{"formula": "tetragonal magnesium vanadium fluoride Mg₂VF₆", "sg": "P4₂/mnm", "xc": "r²SCAN+U", "V quadrupolar coupling magnitude [MHz]": 1.71, "V NQR frequency ν_NQR (highest line) [MHz]": 0.332}
{"formula": "Y3Pt2Si4", "sg": "C2/m", "xc": "r2SCAN", "Y 4d partial density of states at the Fermi level per eV per Y atom": 0.55, "Pt 5d partial density of states at the Fermi level per eV per Pt atom": 0.21, "Si 3p partial density of states at the Fermi level per eV per Si atom": 0.26}
{"formula": "CrRh6Pd", "sg": "P4/mmm", "xc": "r2SCAN", "remark": "metallic, and in good metals electrons carry most of the heat", "bulk modulus divided by modulus of rigidity": 1.76, "longitudinal acoustic velocity [km s⁻¹]": 5.99, "transverse elastic wave velocity vt [km s⁻¹]": 3.40, "average sound velocity [km s⁻¹]": 3.78, "Debye temperature TD [K]": 470, "minimum lattice thermal conductivity κ_min [W m-1 K-1]": 1.2}
{"formula": "orthorhombic lanthanum oxide LaO", "sg": "Fddd", "xc": "r²SCAN+rVV10", "average QTAIM charge of La [e]": 1.42, "average QTAIM charge of O [e]": -1.42}
{"formula": "orthorhombic rhodium germanide Rh₂Ge", "sg": "Pnma", "xc": "r2SCAN", "Rh 4d partial density of states at the Fermi level per eV per Rh atom": 1.07, "Ge 4s partial density of states at the Fermi level per eV per Ge atom": 0.030, "Ge 4p partial density of states at the Fermi level per eV per Ge atom": 0.15}
{"formula": "monoclinic scandium niobium carbide Sc₂Nb₂C₃", "sg": "C2/m", "xc": "r2SCAN", "Fermi-level density of states [per eV per atom]": 0.33}
{"formula": "monoclinic Bi₂(SO₄)₃", "sg": "C2/c", "xc": "r2SCAN", "density of states effective mass for electrons [mₑ]": 2.3, "effective DOS Nc (T = 300 K) [per cm³]": 8.7e+19, "energy separation between the two lowest conduction bands [eV]": 0.16, "effective hole mass [mₑ]": 2.2, "m*_DOS,h [mₑ]": 2.2, "effective density of states for holes at T = 300 K [per cm³]": 8.2e+19}
{"formula": "La2PtTe", "sg": "R-3m", "xc": "r²SCAN+rVV10", "average interband ε₂ between 800 and 2500 nm": 18}
{"formula": "monoclinic potassium holmium beryllium fluoride KHoBeF₆", "sg": "P2₁/m", "xc": "r2SCAN", "nearest-neighbour bond length d(Be–F) [Å]": 1.53, "nearest-neighbour bond length d(Ho–F) [Å]": 2.22, "nearest-neighbour bond length d(K–F) [Å]": 2.73}
{"formula": "tetragonal intermetallic Sr₂RhAu₃Sn₄", "sg": "P4̄m2", "xc": "r2SCAN", "average QTAIM charge of Sr [e]": 1.45, "average QTAIM charge of Rh [e]": -0.78, "average QTAIM charge of Au [e]": -1.08, "average QTAIM charge of Sn [e]": 0.28}
{"formula": "rhombohedral ordered SrTe₀.₅Se₀.₅", "sg": "R3̄m", "xc": "r²SCAN+rVV10", "average QTAIM charge of Sr [e]": 1.49, "average QTAIM charge of Te [e]": -1.47, "average QTAIM charge of Se [e]": -1.52}
{"formula": "PtCu3", "sg": "I4/mmm", "xc": "r2SCAN", "interband contribution to ε2 at 3 eV": 10, "interband contribution to ε2 at 5 eV": 4.9}